First-principles data

Calculations on MgCdSSe in P4/mmm with PET-OMAD-S (machine-learned potential) yield an average volume per atom of 20 Å^3/atom.

With r²SCAN, we obtain for VTi₃Zr₂N₈ in Cm a ΔE_f of -1.6 eV/atom.

Calculations on a neutral Sb-on-Ni antisite defect (SbNi) (site 4 of 4) in Ni₉Si₂Sb in P4/mmm (48-atom supercell, referenced to the pure elements) with HSE06 (remark: doubtful: it includes the strain energy of another functional's geometry) yield a ΔE_f of 2.3 eV.

With HSE06, we obtain for a substitutional Se impurity at the Sb site (SeSb) in Ga₇As₅Sb₂ in Imm2 (1/4 substitution) a theoretical maximum gap around the Fermi energy of 0.647 eV and a theoretical gap between the highest occupied and lowest unoccupied levels of 0.000 eV.

Calculations on FeMnTa₂(110) in P4/mmm (t_film = 6.4 Å) with GGA-PBEsol yield an electronic density of states near the Fermi level (within about 0.2 eV) of 0.955 states/eV per atom, a degree of spin polarisation around E_F of -35.33 % and a highest spin moment of any atom of 0.740 μB.

Calculations on Ti₂ZrC₃ in I4/mmm with r²SCAN yield an average volume per atom of 11 Å^3/atom.

Calculations on a neutral Al vacancy (VAl) (next to 1 As and 3 Sb) in ordered AlP₀.₅As₀.₂₅Sb₀.₂₅ in P3m1 (72-atom simulation cell) with HSE06 yield a highest spin moment of any atom of 0.165 μB.

Calculations on W2MoCrC4 in P-62m with PBEsol+DMFT yield a largest screened d-shell local moment in the paramagnetic phase of 0.083 μB, a max. d-shell μ_inst of 1.862 μB and a ratio of the quasiparticle effective mass to the band mass of 1.055.